Calculated properties

## α-magnesium sulphate
DD-RSH-CAM results
computed band-gap energy: 10.70 eV

## CaPd4Al intermetallic (P4/mmm)
r2SCAN, harmonic results
lowest zone-centre optical mode frequency calculated with r2SCAN (negative if imaginary): 65 1/cm
r2SCAN frequency of the highest-lying Γ phonon before the LO-TO correction: 339 1/cm
lowest cell-doubling phonon frequency (r2SCAN, negative if imaginary): 37 1/cm
most negative vibrational frequency with the r2SCAN meta-GGA (0 if all frequencies are real): 0 1/cm
max. phonon freq. (r2SCAN): 372 1/cm
⟨ωph⟩ (r2SCAN): 160 1/cm

## Pd3Ag3Zn2Al4 (P-3m1)
revTPSS results
E_f: -0.43 eV per atom

## barium metatantalate (Cmcm)
r2SCAN results
volume per atom: 13.7 A^3/atom

## Na2CaO4 (P21/c)
r2SCAN results
self-trapped hole level depth: 2.77 eV
self-trapped hole (STH) binding energy: 1.25 eV

## AlBeMgAgTe4 (I-4)
HSE06 results
computed band-gap energy: 2.82 eV

## Mn3Fe3Ga2 (Pmmm)
r2SCAN results
compression modulus: 121 GPa

## BaSc31S32 (barium scandium sulfide) (Pm)
r2SCAN results
volume per atom: 19.0 A^3/atom

## Ni3InC (nickel indium carbide) (Pm-3m)
the RPA on the rivals' mixture (on r2SCAN's orbitals) results
RPA energy relative to competing phases: 57 meV/atom

## Ti3N2 (titanium nitride) (Immm)
r2SCAN results
E_f: -1.67 eV per atom

## Ta2Te2O11 (P-1)
r2SCAN results
ρ_calc: 6.94 g cm⁻³
decomposition energy ΔEd (compound minus competing phases): 37 meV/atom
cohesive energy (E_coh): 5.35 eV per atom

## HfCoPt6 intermetallic (Fm-3m)
r2SCAN results
volume per atom: 15.4 A^3/atom